DFT results

DD-PBE0 on HSE06 geometries gives Cu on Ge's site in rutile GeO2 (space group P42/mnm) (charge -2, spin 1/2, about C2h symmetry) a total copper spin population of 0.80 electrons, a total germanium spin population of 0.00 electrons and a total oxygen spin population of 0.20 electrons.
HSE06 hybrid DFT predicts that the Cu_i–In_Hf center in m-HfO2 (-1 charge state, S = 1/2, symmetry close to C1) (remark: this charge is never the stable one) has a total copper spin population of 0.26 electrons, a total hafnium spin population of 0.37 electrons, a total indium spin population of 0.00 electrons and a total oxygen spin population of 0.36 electrons.